the surface reaction [Cu(P(CH3)3)(acac)]_ad → [Cu(acac)]_ad + [P(CH3)3]_ad on the (111) facet of Cu (acac: acetylacetonate) was studied in rev-vdW-DF2, where its stretched Cu-P bond length in the TS geometry (bond breaking) equals 2.53 angstrom, its TS imaginary mode frequency with a frozen slab (absolute value) equals 56 1/cm, its Bader charge on the adsorbate in the transition state (net) equals 0.02 e and its zero-point energy correction to the forward activation energy equals 0.00 eV.